Task: estimate the rev-vdW-DF2 result for an ordered monolayer of the thiol C12H23F3S (R-SH → RS* + H*, R = 12,12,12-trifluorododecyl, H* on a surface anion) on bare GaN(10-10) (3.04 molecules per nm², 1 per cell) (remark: this kind of calculation missed its lab check; such tilts were far too large).
Answer: tail-group tilt (from surface normal) 58 degrees